Simulation summary

ScInN2 (P4/mmm), -1% uniaxial strain along [110]
functional: r2SCAN
remark: without LO-TO splitting
highest zone-center phonon frequency: 522 cm⁻¹

rhombohedral Au$_3$GaSbZn$_3$ (R3m)
functional: MACE-MPA-0 (machine-learned potential)
elastic constant C11: 62.64 GPa
elastic constant C12: 102.9 GPa
elastic constant C13: 58.19 GPa
elastic constant C33: 77.81 GPa
elastic constant C44: -2.52 GPa

cubic BiCeCu (F$\bar{4}$3m), in the unit cell of CePdBi
functional: PBE
remark: doubtful
density of states within about 0.2 eV of the Fermi level: 3.036 states/eV per atom

cubic AlMo$_4$S$_8$ (F$\bar{4}$3m), under biaxial strain of -0.75% in the (001) plane
functional: LDA
net magnetic moment: 0.0 μB per atom